Formula, Space group, System, Theory, Remark, Result
ScZn2Ge2(151) slab, "Cmcm, No. 63", -, RPBE, -, ΔE_H (RPBE) 0.08 eV; ΔE_Cl (RPBE) -1.63 eV; DFT-RPBE ΔΔE_ads(H − Cl) 1.71 eV
BaAgTl3(112) slab, "I4mm, No. 107", -, RPBE, relaxed again to a volume 11% larger than its try's, ΔE_H (RPBE) 0.17 eV
Fe5Ni7, P4/mmm, (113) surface, RPBE, -, ΔE_H (RPBE) -0.47 eV
SrMg6Sn2, P4/mmm, -, RPBE, -, ΔE_H (RPBE) 0.20 eV
WNiP8(0001) slab, "P-31c, No. 163", -, RPBE, -, ΔE_H (RPBE) -0.34 eV
FeCo8(301) slab, "I4/mmm, No. 139", -, RPBE, -, ΔE_H (RPBE) -0.44 eV
SrCoB(001) slab, "P4/nmm, No. 129", -, RPBE, -, ΔE_H (RPBE) -0.62 eV
ZrRh3B(100) slab, "Pm-3m, No. 221", -, RPBE, -, ΔE_H (RPBE) -0.51 eV; ΔE_S (RPBE) -2.80 eV; DFT-RPBE ΔΔE_ads(H − S) 2.30 eV
ZrCuSn2(112) slab, "P4/nmm, No. 129", slab: large, RPBE, -, ΔE_H (RPBE) -0.334 eV
Sm3Ir(010) slab, "Pnma, No. 62", -, RPBE, -, ΔE_H (RPBE) -0.85 eV; CO adsorption energy (RPBE) -1.611 eV; RPBE-calculated ΔE_ads(H) − ΔE_ads(CO) 0.76 eV
FeB-type ZrGe(101) slab, -, slab: large, RPBE, -, ΔE_H (RPBE) -0.816 eV
L10 CuAu(101) slab, -, -, RPBE, -, ΔE_H (RPBE) 0.19 eV; OH adsorption energy (RPBE) 0.78 eV; RPBE-calculated ΔE_ads(H) − ΔE_ads(OH) -0.59 eV
BaRu2O6, P-31m, "(0001) surface, slab: large", RPBE, -, ΔE_H (RPBE) -0.83 eV; CH3 adsorption energy (RPBE) 0.58 eV; RPBE-calculated ΔE_ads(H) − ΔE_ads(CH3) -1.41 eV
Sc16O15(10-14) slab, "R-3m, No. 166", -, RPBE, -, ΔE_H (RPBE) -0.57 eV
TiPtAl, P63/mmc, (0001) surface, RPBE, -, ΔE_H (RPBE) -0.135 eV
Pt6AlSn(112) slab, "P4/mmm, No. 123", -, RPBE, -, ΔE_H (RPBE) -0.52 eV; OH adsorption energy (RPBE) 0.10 eV; RPBE-calculated ΔE_ads(H) − ΔE_ads(OH) -0.61 eV
gamma′-TiCo3(111) slab, -, -, RPBE, -, ΔE_H (RPBE) -0.695 eV; CO adsorption energy (RPBE) -1.83 eV; RPBE-calculated ΔE_ads(H) − ΔE_ads(CO) 1.13 eV
Cu2SnTe2Se, "Imm2, No. 44", -, RPBE, +0.07 eV on another face, ΔE_H (RPBE) 0.49 eV
GdIr3B2, P6/mmm, (11-21) surface, RPBE, relaxed again to a c axis 7% longer than its try's, ΔE_H (RPBE) -0.735 eV
α-LiAlO2(10-14) slab, -, -, RPBE, -, ΔE_H (RPBE) 2.21 eV
Zr10N8H(11-2) slab, "P-1, No. 2", -, RPBE, -, ΔE_H (RPBE) -0.51 eV; OH adsorption energy (RPBE) -1.263 eV; RPBE-calculated ΔE_ads(H) − ΔE_ads(OH) 0.75 eV
Zr6ON2, "Pnnm, No. 58", -, RPBE, -, ΔE_H (RPBE) -1.17 eV
antiperovskite Ti3TlC(100) slab, -, -, RPBE, -, ΔE_H (RPBE) -0.67 eV
Nb3Te, Pm-3n, (110) surface, RPBE, -, ΔE_H (RPBE) -0.78 eV; ΔE_N (RPBE) -2.04 eV; DFT-RPBE ΔΔE_ads(H − N) 1.26 eV
1T-NiTe2(0001) slab, "P-3m1, No. 164", -, RPBE, -, ΔE_H (RPBE) 0.62 eV; ΔE_N (RPBE) 2.54 eV; DFT-RPBE ΔΔE_ads(H − N) -1.919 eV
NiPt4, I4/m, (121) surface, RPBE, -, ΔE_H (RPBE) -0.38 eV; ΔE_S (RPBE) -1.493 eV; DFT-RPBE ΔΔE_ads(H − S) 1.11 eV
Hf2CSe MAX phase(0001) slab, -, -, RPBE, -, ΔE_H (RPBE) -1.15 eV
Zr2CuGe4, "Cmcm, No. 63", -, RPBE, −0.44 eV on another face, ΔE_H (RPBE) 0.22 eV
delta-WN(0001) slab, -, -, RPBE, -, ΔE_H (RPBE) -0.407 eV
SmCoGa5, P4/mmm, (001) surface, RPBE, -, ΔE_H (RPBE) 0.12 eV; OH adsorption energy (RPBE) -0.71 eV; RPBE-calculated ΔE_ads(H) − ΔE_ads(OH) 0.83 eV
ZrTa2C(100) slab, "Cmmm, No. 65", -, RPBE, -, ΔE_H (RPBE) -1.10 eV
Ba2MnO4(001) slab, "Pnma, No. 62", slab: large, RPBE, "relaxed again into space group P2_1/c, with a volume 10% larger than its try's", ΔE_H (RPBE) -0.12 eV